the elementary step HCHO* → CH2* + O* on EtCp-covered Ru(0001) (1.9 EtCp nm⁻²) (simulation cell of 1.59 nm² in the surface plane) was studied in harmonic transition-state theory on optB88-vdW//rev-vdW-DF2 (remark: the same calculation in rev-vdW-DF2 missed its lab check on clean surfaces' barriers), where its log10 of the forward rate constant in s⁻¹ (200 °C) equals 3.6 and its log10 of the forward rate constant in s⁻¹ (300 °C) equals 5.4.

Within harmonic transition-state theory on optB88-vdW//rev-vdW-DF2, the reaction AlH3(N(CH3)3)* → AlH2(N(CH3)3)* + H* on Rh(111) precovered with 2.5 Me-amd per nm² (1.57 nm² cell, Me-amd: N,N'-dimethylacetamidinate) (remark: the same calculation in rev-vdW-DF2 missed its lab check on clean surfaces' barriers; it may split as it lands; may be too fast, as any rise to the separated fragments isn't counted) is found to have a log10 of the forward rate constant in s⁻¹ (200 °C) of 12.0, a log10 of the forward rate constant in s⁻¹ (300 °C) of 12.2 and a log10 of the forward rate constant in s⁻¹ (400 °C) of 12.3.

the surface reaction IrH(PF3)4(ads) → IrH(PF3)3(ads) + PF3(ads) on NH-covered Ir(111) (5.6 NH per nm²) (simulation cell of 1.61 nm² in the surface plane) was studied in harmonic transition-state theory on optB88-vdW//rev-vdW-DF2 (remark: the same calculation in rev-vdW-DF2 missed its lab check on clean surfaces' barriers; the layer has a lower arrangement that the search missed; the barrier may be too high, as the path starts above the reactants' lowest state; the layer rearranges into a higher form than its reference, and a lower one may exist; the search may have missed a lower arrangement of the layer; a lower path, on which other bonds change too, may exist; only an estimate, as no saddle converged; may be too fast, as any rise to the separated fragments isn't counted), where its log10 of the forward rate constant in s⁻¹ (200 °C) equals 3.9, its log10 of the forward rate constant in s⁻¹ (300 °C) equals 5.2, its log10 of the forward rate constant in s⁻¹ (400 °C) equals 6.1 and its log10 of the reaction probability per collision from the gas (300 °C, if the layer doesn't block it) equals -4.2.